DFT-HSE06 gives RuAgF7 (P2_1/c) a calculated VBM–CBM gap of 2.67 eV. GW (G₀W₀@r2SCAN) gives HgMg3S4 (Pmn2_1) a calculated VBM–CBM gap of 3.88 eV. DFT-r2SCAN gives RuSbAs (P21/c) a calculated VBM–CBM gap of 0.35 eV. r2SCAN+rVV10 gives Sn2UF8 (C2/m) a calculated VBM–CBM gap of 1.16 eV. DFT-r2SCAN predicts that RhPdLiF6 (P-31c) has a calculated VBM–CBM gap of 1.61 eV. DFT-r2SCAN predicts that CuSr3Ge3 (C2/m) has a calculated VBM–CBM gap of 0.00 eV. DFT-HSE06 predicts that SrVSiO5 (C2/c) has a calculated VBM–CBM gap of 2.36 eV. DFT-HSE06 predicts that VTiTe4 (C2/m) has a calculated VBM–CBM gap of 0.00 eV. DFT-r2SCAN gives PtIrRh6 (P4/mmm) a calculated VBM–CBM gap of 0.00 eV. DFT-r2SCAN predicts that NiTi8Sb2 (C2/m) has a calculated VBM–CBM gap of 0.00 eV. DFT-HSE06 predicts that Eu3Gd(PO4)4 (Cm) has a calculated VBM–CBM gap of 3.27 eV. r2SCAN+U predicts that Li3Co4O8 (R-3m) has a calculated VBM–CBM gap of 1.57 eV.